| Formula | Symmetry | Case | Theory | Remark | Result | experiment |
|---|---|---|---|---|---|---|
| cubic Ge5C3 | P-43m, no. 215 | neutral C vacancy, 32 atoms/cell | DFT-PBE | - | calculated E_gap (HOMO-LUMO) 0.019 eV | - |
| orthorhombic MnCrAs2 | Pmc21, no. 26 | (010) surface, film thickness 12.2 Å | DFT-PBEsol | - | average nearest-neighbor distance ⟨d_NN⟩ 2.350 Å; slab thickness between the outermost nuclei 11.14 Å; separation of the closest pair of atoms 2.308 Å | - |
| cubic InTe | Fm-3m, no. 225 | (001) surface, film thickness 12.6 Å | DFT-PBE | - | surface formation energy 0.15 J m⁻² | - |
| orthorhombic GaAlInAs3 | C2221, no. 20 | (110) surface, film thickness 5.5 Å | DFT (r2SCAN) | doubtful: it includes the strain energy of another functional's geometry | surface formation energy 1.07 J m⁻² | - |
| GaB3P4 | P-43m | - | DFT-PBE | doubtful: it includes the strain energy of another functional's geometry | enthalpy of mixing ΔH_mix from the F-43m end members BP and GaP 223.1 meV atom⁻¹ | - |
| diamond cubic Si | - | - | DFT-PBE | - | longitudinal sound speed in the polycrystalline material 8.695 km/s; speed of sound (shear waves, polycrystal) 5.242 km/s; θ_D^el 631.0 K | longitudinal speed of sound 9 km/s (293 K), transverse speed of sound 5.34 km/s, Debye temperature 645 K (single crystal, 280 K) |
| tetragonal ReNCl4 | I4, no. 79 | substitutional W impurity at the Re site, sublattice concentration 1/4 | r²SCAN+rVV10 | doubtful: it includes the strain energy of another functional's geometry | ΔE_sub -0.12 eV | - |
| ScTaB4 | Pmmm | neutral Ta vacancy, 24-atom cell | DFT (LDA) | - | mean density of states in a window of roughly ±0.4 eV centred on E_F 0.201 states/eV per atom | - |
| monoclinic TaTiGeSi3 | C2, no. 5 | (100) surface, film thickness 8.5 Å | PET-OMAD-S (machine-learned potential) | - | surface formation energy 2.00 J m⁻² | - |
| orthorhombic SnGe2SiO8 | Pmmm, no. 47 | - | MACE-MPA-0+D3(BJ) (machine-learned potential) | - | volume 9.9 Å³/atom | - |
| B2 AlCo | - | (110) surface, film thickness 12.1 Å | DFT (r2SCAN) | - | mean density of states in a window of roughly ±0.2 eV centred on E_F 0.485 states/eV per atom | - |
| scheelite-type MoSrO4 | I41/a, no. 88 | neutral O self-interstitial, 24-atom supercell, referenced to the pure elements | DFT-PBE | - | energy of formation 1.36 eV | - |